First-principles data

| Compound | Symmetry | Method | Result |
|---|---|---|---|
| Ba2PdCl6 | P21/c | r2SCAN+rVV10 | electron effective mass along the c axis 6.4 m₀; m_e* along b 12 m₀; electron effective mass along the a axis 44 m₀ |
| InBrF | C2/m | r2SCAN+rVV10 shifted to the HSE06 gap | refractive index n (λ → ∞) 1.94; optical permittivity ε_opt 3.78; 589 nm refractive index 2.03; static electronic birefringence 0.320; birefringence Δn at 589 nm 0.418; constringence 13 |
| LiCeOSe | P4/nmm | DFT-HSE06 | theoretical minimum direct energy gap 2.94 eV |
| FeCu2 | I4/mmm | DFT-r2SCAN | reflectance dip wavelength 460 nm; R_min at the reflectivity dip 46 % |